Calculated properties

formula; space group; theory; remark; result
CaZrPd2; P4/mmm; GGA-PBEsol; -; "G_Hill 32.77 GPa; modulus of elasticity (Hill average) 87.14 GPa; C11 130.4 GPa; C12 80.45 GPa; C13 54.62 GPa; C33 130.4 GPa"
BiSbS2Te; P2/m; r2SCAN+D3(BJ); -; "G_Hill 19.72 GPa; modulus of elasticity (Hill average) 49.55 GPa; maximum phonon frequency at Γ (simulation cell) 253.8 1/cm; Poisson's ratio (Voigt–Reuss–Hill average) 0.256"
WPt3Zn2; P4/mmm; PET-OMat-S (machine-learned potential); -; "G_Hill 75.00 GPa; modulus of elasticity (Hill average) 199.1 GPa; C11 338.1 GPa; C12 95.17 GPa; C13 156.4 GPa; C33 244.2 GPa"
ZrNiAuAl; P-3m1; EAM (force field); -; "G_Hill 11.55 GPa; modulus of elasticity (Hill average) 33.48 GPa; C11 114.8 GPa; C12 108.8 GPa; C13 92.65 GPa; C33 171.7 GPa"
SrIr2O6; P-31m; r²SCAN; doubtful; "G_Hill 38.11 GPa; modulus of elasticity (Hill average) 101.8 GPa; C11 221.3 GPa; C12 140.7 GPa; C13 63.60 GPa; C33 94.20 GPa"
Ga3Al2N2As3; R3m; SevenNet-l3i5 (machine-learned potential); -; "G_Hill 24.90 GPa; modulus of elasticity (Hill average) 67.67 GPa; C11 115.3 GPa; C12 70.57 GPa; C13 49.59 GPa; C33 149.7 GPa"
BaPd2Sn2; C2/m; MACE-MPA-0 (machine-learned potential); -; "G_Hill 16.47 GPa; modulus of elasticity (Hill average) 44.61 GPa; Poisson's ratio (Voigt–Reuss–Hill average) 0.354; aggregate compressional wave velocity VP 3.129 km s⁻¹; transverse sound velocity vt of the polycrystalline aggregate 1.486 km s⁻¹; Debye temperature from elastic constants 167.7 K"
Ca2ICl3; Cm; PET-MAD-S 1.6+D3(BJ) (machine-learned potential); -; "G_Hill 8.58 GPa; modulus of elasticity (Hill average) 21.57 GPa; maximum phonon frequency at Γ (simulation cell) 282.1 1/cm; ΔH_mix relative to CaI2 (R-3m) and CaCl2 (R-3m) 11.25 meV/atom; Poisson's ratio (Voigt–Reuss–Hill average) 0.257"
FrNa2I2Br; Cm; PET-MAD-S 1.6 (machine-learned potential); -; "G_Hill 7.94 GPa; modulus of elasticity (Hill average) 20.12 GPa; Poisson's ratio (Voigt–Reuss–Hill average) 0.266; aggregate compressional wave velocity VP 2.403 km s⁻¹; transverse sound velocity vt of the polycrystalline aggregate 1.356 km s⁻¹; Debye temperature from elastic constants 132.9 K"
Na4Ag2PSb; Amm2; PET-OMat-S (machine-learned potential); -; "G_Hill 13.67 GPa; modulus of elasticity (Hill average) 34.93 GPa; Poisson's ratio (Voigt–Reuss–Hill average) 0.278; aggregate compressional wave velocity VP 3.380 km s⁻¹; transverse sound velocity vt of the polycrystalline aggregate 1.875 km s⁻¹; Debye temperature from elastic constants 213.8 K"
NaInGeO4; I-4; GGA-PBEsol; -; "G_Hill 16.02 GPa; modulus of elasticity (Hill average) 42.62 GPa; C11 58.54 GPa; C12 33.20 GPa; C13 36.57 GPa"
Cs2NaSbSe4; I-42m; MACE-MPA-0+D3(BJ) (machine-learned potential); -; "G_Hill 7.11 GPa; modulus of elasticity (Hill average) 18.83 GPa; C11 36.20 GPa; C12 9.68 GPa; C13 6.62 GPa; C33 42.17 GPa"